Calculated properties

At the r²SCAN+rVV10 level, HfNbTe4 (space group P-3m1) shows a density of states within about 0.4 eV of the Fermi energy of 0.431 states/eV per atom.

At the mBJ level, trirutile-type NiTa2O6 shows a magnetization M of 0.22 μB per atom.

According to HSE06, SrZnBiF (space group No. 129) has a calculated smallest direct gap of 0.481 eV.

According to SCAN0, Na2CN2 (space group C2/m) (+2% biaxial strain in the (001) plane) has a calculated band gap Eg of 5.21 eV.

At the MACE-MPA-0 (machine-learned potential) level, MgNi4Zn3 (space group No. 123) (in the unit cell of MgPd4Zn3) shows an elastic stiffness constant C44 of 49.32 GPa, a polycrystalline Poisson's ratio ν (Hill average) of 0.295, a longitudinal wave speed cL in a polycrystal of 3.433 km/s, a transverse acoustic velocity vT in polycrystalline form of 1.852 km/s and a ΘD (elastic) of 250.6 K.

According to PET-OMAD-S (machine-learned potential), WHf2Si2C5 (space group No. 160) has a volume of 13.0 A^3/atom.

According to PBEsol, Be2Cd3S4Te (space group No. 160) has a volume of 22.1 A^3/atom.

According to HSE06+D3, C2F4 (space group No. 14) (pressurized to 2 GPa) has a longest C–neighbour distance in the first coordination sphere of 1.317 Å and a ΔV/V of -11.76 %.